| crystal | symmetry | case | theory | remark | result |
|---|---|---|---|---|---|
| tetragonal γ-lithium aluminate(001) slab | - | 9.4 Å thick film | HSE06@PBE | - | calculated band gap 5.45 eV |
| NiCu2Al3 | - | (10-10) film, about 7 Å thick ({211} on the underlying cubic axes), with In for the outermost Al | PBEsol | - | vacuum work function 4.40 eV |
| CrSi | P213 | (001) surface, 6.8 Å film | PBEsol | doubtful | DOS within ~0.2 eV of EF 0.894 states/eV per atom |
| BiCuSeO(100) slab | P4/nmm | 7.8 Å thick film | LDA | - | calculated smallest direct gap 0.470 eV |
| Ag3Au2Bi | R32 | - | PBEsol | - | calculated band gap 0.00 eV |
| t-hafnium oxide(100) slab | - | 10.7 Å thick film | SevenNet-l3i5 (machine-learned potential) | - | γ_surf 0.95 J m-2 |
| Sn3PbS4 | Pm-3m | - | LDA | - | bulk modulus K 68 GPa |
| Li2GaAlO4(010) slab | C2/m | 7.2 Å thick film | r2SCAN | - | CBM depth below vacuum 3.04 eV |
| HfTi2N3 | I4/mmm | - | PBE | - | a 3.090 Å; lattice parameter c 13.12 Å |
| calcium fluoride | I4/mmm | neutral point defect V_F, +1% biaxial (001) strain, 24-atom supercell, Ca-rich conditions | PET-OMat-S (machine-learned potential) | - | formation energy E_f 0.86 eV |
| tungsten dinitride(11-20) slab | P-6m2 | 4.3 Å thick film | r2SCAN | - | mean nearest-neighbour distance 1.552 Å; separation of the film's two opposite outermost atomic planes 2.820 Å; closest atom–atom distance 1.327 Å |
| wurtzite magnesium telluride(11-20) slab | - | 11.4 Å thick film | LDA | - | ionisation energy 6.16 eV |
| Ga3AlSb4 | Cm | - | SevenNet-l3i5+D3(BJ) (machine-learned potential) | - | bulk modulus K 44 GPa |
| lithium iodide | - | film with its surfaces parallel to the (001) planes, ca. 15 Å thick | PBEsol | - | ionisation energy 5.98 eV |
| 1T-titanium diselenide | P-3m1 | - | LDA | - | DOS within ~0.2 eV of EF 0.328 states/eV per atom; Fermi velocity averaged over the Fermi surface 4.251 10⁵ m/s |
| Ti3CoPd2Ge3(010) slab | Amm2 | 11.5 Å thick film | r2SCAN | - | DOS within ~0.2 eV of EF 0.649 states/eV per atom |
| TiSiC2(10-10) slab | P63mc | 5.6 Å thick film | PBE | - | γ_surf 1.77 J m-2 |
| Cd2SeTe(11-20) slab | P3m1 | 8.8 Å thick film | LDA | - | calculated band gap 1.49 eV |
| HgZnSeTe(11-20) slab | R3m | 6.6 Å thick film | PBE | - | γ_surf 0.12 J m-2 |
| B2 NiMn(110) slab | Pm-3m | 6.1 Å thick film | PBEsol | - | mean nearest-neighbour distance 2.432 Å; separation of the film's two opposite outermost atomic planes 4.147 Å; closest atom–atom distance 2.374 Å |
| InAlPAs | Pm | Ge substituting for As (site 2 of 3), 1 in 6 | PBEsol | doubtful: it includes the strain energy of another functional's geometry | ΔE_sub 1.53 eV |
| rock-salt titanium nitride(110) slab | - | 7.4 Å thick film | WC | doubtful: it includes the strain energy of another functional's geometry | γ_surf 3.19 J m-2 |
| GeSn4SiN8 | Pm | - | PBEsol | - | mean Si–neighbor distance (4 nearest neighbors) 1.790 Å; mean Sn–neighbor distance (4 nearest neighbors) 2.026 Å |
| hexagonal sodium phosphide(0001) slab | P63/mmc | 17.5 Å thick film | r2SCAN | - | ionisation energy 2.69 eV |